First-principles data

Formula & Method & Remark & Standard deviation across sites of the reaction energy ΔE for V_O (q = 0) + ½Cl$_2$ → filled vacancy (q = +1) at E$_F$ = E$_{CBM}$ [eV] & Standard deviation across sites of the reaction energy ΔE for V_O (q = +2) + ½Cl$_2$ → filled vacancy (q = +1) at E$_F$ = E$_{CBM}$ [eV] \\
\hline
Cl on O's site in amorphous In-Zn oxide (In:Zn = 1:5) & DD-PBE0 & a learned potential made the glass; not checked against measurements; the sites that gave a value needn't be typical & 0.29 & 0.39 \\